MgLi (Pm-3m), lattice parameters set to MgAg values
functional: DFT (PBE)
density of states within about 0.2 eV of the Fermi level: 0.393 states/eV per atom
mean Fermi velocity: 9.297 10⁵ m/s

CaFeO2 (P4/mmm)
functional: DFT (PBEsol)
density of states within about 0.2 eV of the Fermi level: 0.462 states/eV per atom
mean Fermi velocity: 3.553 10⁵ m/s
spin polarisation near the Fermi level: -61.88 %
largest spin moment on one atom: 2.744 μB

θ-TaN, under biaxial strain of -4.5% in the (0001) plane
functional: DFT (PBEsol)
density of states within about 0.2 eV of the Fermi level: 0.029 states/eV per atom
energy relative to the unstrained cell: 124.3 meV/atom
mean in-plane stress, positive in tension: -44.53 GPa

HfNb₄N₅ (Immm), pressurized to 4 GPa
functional: optB88-vdW
density of states within about 0.2 eV of the Fermi level: 0.361 states/eV per atom

Au₃Ag₃Ga₂ (P-6m2), lattice parameters set to Au₃Ag₃Sn₂ values
functional: DFT (LDA)
density of states within about 0.2 eV of the Fermi level: 0.412 states/eV per atom

IrAg (Cmmm)
functional: r2SCAN+rVV10
density of states within about 0.2 eV of the Fermi level: 1.053 states/eV per atom
mean Fermi velocity: 3.817 10⁵ m/s

VGa₂ (P6₂22)
functional: WC
density of states within about 0.2 eV of the Fermi level: 0.858 states/eV per atom

Ti₃Mo₃Al₄ (Amm2), +3.38% shear, axes [001] and [100]
functional: DFT (PBEsol)
density of states within about 0.2 eV of the Fermi level: 0.436 states/eV per atom
energy relative to the unstrained cell: 6.894 meV/atom
shear stress: 4.214 GPa

VSe₂, 2D sheet
functional: WC
density of states within about 0.2 eV of the Fermi level: 0.571 states/eV per atom
spin polarisation near the Fermi level: -10.63 %
largest spin moment on one atom: 0.528 μB

WC-type NbN, under biaxial strain of -0.75% in the (11-20) plane
functional: DFT (PBE)
density of states within about 0.2 eV of the Fermi level: 0.116 states/eV per atom
energy relative to the unstrained cell: 2.868 meV/atom
mean in-plane stress, positive in tension: -5.522 GPa

β-ThNi₂P₂, under biaxial strain of +2.25% in the (100) plane
functional: DFT (r2SCAN)
density of states within about 0.2 eV of the Fermi level: 0.415 states/eV per atom
energy relative to the unstrained cell: 11.12 meV/atom
mean in-plane stress, positive in tension: 5.102 GPa

CaMnIrP₂ (I-4m2)
functional: DFT (PBE)
density of states within about 0.2 eV of the Fermi level: 0.441 states/eV per atom

TaWS2Se2 (P-6m2), at 2 GPa
functional: r2SCAN+rVV10
density of states within about 0.2 eV of the Fermi level: 0.433 states/eV per atom

Zr₆VTe₂ (P-62m)
functional: DFT (PBEsol)
density of states within about 0.2 eV of the Fermi level: 0.865 states/eV per atom

T-La₂CuO₄ (I4/mmm)
functional: revPBE
density of states within about 0.2 eV of the Fermi level: 0.158 states/eV per atom

Mg₄VN₄ (P-43m), under biaxial strain of -2.4% in the (001) plane
functional: DFT (LDA)
density of states within about 0.2 eV of the Fermi level: 0.324 states/eV per atom
spin polarisation near the Fermi level: 99.70 %
largest spin moment on one atom: 1.105 μB